Calculated properties

Formula  Symmetry  System  Theory  Remark  Result
clean (001) facet of m-WO3  -  etch step CHF3(g) → CHF2 (on 1 O) + F (on 1 W) (CHF3 breaking its C-F bond), 1.08 nm² slab cell  RPBE//r²SCAN+rVV10  not checked against measurements  adsorption energy before reaction (negative if bound) 0.22 eV; reaction energy (from the separated reactants to the product) 0.53 eV; energy of the same dissociation (from the separated reactants to its lowest product found, which may be bonded otherwise than in the equation) 0.75 eV
Ni segregated to the coincidence interface between Rh(111) and Ti(0001)  -  one solute per 1.00 nm² of interface, lattice-matched at 16:13 surface cells with a 13.9° twist, mismatch strain of 1.6% and 1.6% taken up by Ti  RPBE  the same calculation in r2SCAN missed its lab check; an idealized interface, with no sites tried inside the Ti; a lower structure may exist; the conductor would break within itself first  Rice-Wang change in the work of separation per solute atom (negative if embrittling) (solute on the Ti fracture surface) -0.27 eV
amorphous Ga-Zn-O with Ga:Zn = 1:5  -  O atom (bonded to 1 Ga and 2 Zn; 3.01 Å from the defect) at an O vacancy (charge 0; the missing O was bonded to 1 Ga and 2 Zn; nearest metals Zn at 1.6 Å, Zn at 1.6 Å, Ga at 1.6 Å, Zn at 3.2 Å and Zn at 3.4 Å)  r2SCAN meta-GGA  not checked against measurements; a learned potential made the glass; with the core hole its sign may differ  initial-state O 1s binding-energy shift (relative to its element's mean in the defect-free film) -0.41 eV; initial-state O 1s binding-energy shift (relative to the same atom without the defect) 0.01 eV
zinc blende AlN with Ca on 12.5% of the cation sites and Sn on 12.5% of the cation sites  -  stress-free, one quasi-random Al36Ca6Sn6N48 cell  r²SCAN+rVV10  not checked against measurements  lattice constant a 4.538 Å
clean β-Si3N4(0001) slab  -  surface N atom (bonded to 2 Si, and to C of the adsorbate; 0.3 Å below the adsorbate-free surface's top heavy atom) beside reacted Pt(MeCp)Me3 (split into C9H15Pt (on N and Si) and H (on N)), adsorbed at an areal density of 0.67/nm²  PBEsol ΔSCF on r²SCAN+rVV10 geometries  its lab check passed, but had no case like this; the surface is metastable, as it has a lower form; other products may be lower  core-level N 1s binding energy (from the vacuum level of the adsorbate-free surface, calibrated to one measured line) 403.43 eV; core-level N 1s binding-energy shift (relative to the substrate's own line) 0.62 eV
OH⁻/N(CH3)4⁺ attack on the Si–N bond of Si(OSiH3)(NH2)2–NHSiH3 (SiON cluster model) in water  -  with 3 extra water molecules treated explicitly, 1 mol L⁻¹ preassembled etchant, via an associative pathway  ωB97M-V/SMD//B3LYP-D4  this method missed its lab check; probably overstates the barrier, as another protonated group would leave first; ωB97M-V's Si-N barriers are far below those from measured etch rates  Gibbs energy barrier at 25 °C (largest rise from the reactants or any minimum reached first, even off the path) 56.9 kJ/mol; log10 of the Eyring rate per bond in s⁻¹ (25 °C, 1 mol/L of preassociated etchant) 2.8
the Ni adatom on Ni/Si-terminated δ-Ni2Si(101)  -  ideal cut, lowest-energy termination  RPBE + transition-state theory with r²SCAN vibrations  the same calculation in r2SCAN missed its lab check on pure metals' adatoms; uses lower magnetic states in which it wasn't relaxed  log10 of the defect's own diffusion coefficient in cm²/s at 300 °C (along [010]) -8.6; log10 of the surface mass-transport diffusivity δD in cm³/s at 100 °C (along [010], stoichiometric crystal) -26.3; log10 of the surface mass-transport diffusivity δD in cm³/s at 300 °C (along [010], stoichiometric crystal) -20.8; log10 of the surface mass-transport diffusivity δD in cm³/s at 400 °C (along [010], stoichiometric crystal) -19.3
InAs (indium(III) arsenide)  F-43m, cubic  (111) surface plane, stepped cleavage, slab 21.2 Å thick, in-plane lattice vectors of 8.64 and 8.64 Å at 60° to each other, arsenic atom 1.35 Å deeper than the top atom of one face  r2SCAN meta-GGA  may depend on the slab's thickness  Bader charge -0.81 e; shortest As-In distance 2.682 Å
surface step HCOOH* → HCO* + OH* on Ru (10-15) precovered by 1.8 (EtCp) per nm²  -  slab cell with a surface area of 1.69 nm²  RPBE//rev-vdW-DF2  any barrier to entering the layer is left out  energy of the transition state relative to the gas-phase reactant 0.22 eV
OH-terminated amorphous SiO2 (4.1 OH nm⁻²)  -  band of the O-C stretch of CH3 bonded to O (mixed with the Si-O stretch of O bonded to C and Si; 3 modes per cell) at the reacting site after the step O-H* + Si(nPr)(OMe)3 → O-Si(OMe)3* + C3H8, 1.5 nm² per periodic cell  r²SCAN+rVV10  not checked against measurements; one small patch, and a learned potential made the glass; the product may have lower forms  infrared intensity (per cell, field normal to the surface) 210 km/mol
Sb on Ti's site in amorphous TiB2  -  mean over sites  r2SCAN meta-GGA  not checked against measurements; a learned potential made the glass  substitution energy (against bulk Sb and bulk Ti) 5.14 eV
bare (111)-oriented iridium surface  -  Cl atom (bonded to Si) of intact adsorbed SiMe2Cl2, adsorbed at an areal density of 0.98/nm²  RPBE ΔSCF on r²SCAN+rVV10 geometries  its lab check passed, but had no case like this; at best metastable, as a reacted form is lower; the hole is probably overscreened in this small cell; a charge-transfer final state, so the main line may lie higher  core-level Cl 2p3/2 binding energy (from the Fermi level, calibrated to one measured line) 199.87 eV